DFT results

SevenNet-0 (machine-learned potential) run on Co2Fe (C2/c), +2.4% uniaxial strain along [010] finished: total energy per atom referenced to zero strain = 2.373 meV/atom, uniaxial normal stress (compression negative) = 2.868 GPa